Simulation summary

Crystal  System  Theory  Remark  ALD window lower temperature limit, 50–400 °C scan [°C]
thermal ALD of Ir on Ir(111) using Ir(acac)(CO)2 and N2H4  doses: 10 Pa for 2 s then 100 Pa for 10 s, with 5 s purges, acac: acetylacetonate  a mean-field microkinetic model on r2SCAN+rVV10//rev-vdW-DF2 (worse than guessing on published processes)  this model missed its lab check; the model has no sink for the precursor's carbon, so any that stays limits growth  250
RhF6 + CH3CH2I + H2 thermal ALD of Rh on an Rh(111) substrate, reactants dosed in the order listed  doses: 10 Pa for 2 s then 100 Pa for 10 s then 100 Pa for 10 s, with 5 s purges  a mean-field microkinetic model on RPBE//rev-vdW-DF2 (worse than guessing on published processes)  this model missed its lab check; saturation is unsure, as dense layers rebuild the surface  275
Mo thermal ALD on Mo(110) with a Mo(toluene)2–O3 pulse sequence  doses: 10 Pa for 2 s then 100 Pa for 10 s, with 5 s purges  a mean-field microkinetic model on r2SCAN+rVV10//rev-vdW-DF2 (worse than guessing on published processes)  this model missed its lab check; depends on steps whose barriers are unknown; the model has no sink for the precursor's carbon, so any that stays limits growth; saturation is unsure, as dense layers rebuild the surface  400
thermal ALD of Ru on Ru(0001) from Ru(chd)(CO)3, then O3, then H2  doses: 10 Pa for 2 s then 100 Pa for 10 s then 100 Pa for 10 s, with 5 s purges, chd: 1,3-cyclohexadiene  a mean-field microkinetic model on rev-vdW-DF2 (worse than guessing on published processes)  this model missed its lab check; the model has no sink for the precursor's carbon, so any that stays limits growth; rests on which adsorbates are assumed to crowd each other; the precursor may go on decomposing, so the real window may end far lower; the film may be impure; by-products leave only because the model's crowding weakens their binding  50